a free-standing TiO2(110) thin film (rutile, P42/mnm, 6 cation layers) (bare 2×1 supercell of 38 Å² with 2 Nd substituting for Ti and 1 O vacancy, dopants in cation layer 2 from the surface) was studied in r2SCAN on r2SCAN+rVV10 geometries (remark: the same calculation in r2SCAN+rVV10 missed its lab check), where its segregation energy relative to the film midplane, with E_seg < 0 meaning segregation is favourable equals -0.002 eV per Nd.